Within BLYP, SrCaPd2CuGe3 (space group P1) (+2% uniaxial strain along [001], other dimensions held) is found to have a calculated band gap E_g of 0.00 eV.
Within DFT-r2SCAN, Be2SbN3 (space group No. 36) is found to have a directionally averaged hole effective mass (harmonic mean) of 0.615 mₑ.
Sr2Zn2SiGe (space group P-6m2) was studied in PET-OMat-S (machine-learned potential), where its C44 equals 30.42 GPa, its isotropic Poisson ratio (VRH) equals 0.192, its aggregate compressional wave velocity V_P equals 4.500 km s⁻¹, its transverse elastic wave velocity in the polycrystal equals 2.778 km s⁻¹ and its elastic-constant Debye temperature T_D equals 313.1 K.
Within DFT-PBEsol, PtAu5 (space group P-62m) (-3% uniaxial strain along [1-100]) is found to have a density of states within about 0.2 eV of the Fermi energy of 0.326 states/eV per atom and a σ_uniaxial (tensile > 0) of -5.756 GPa.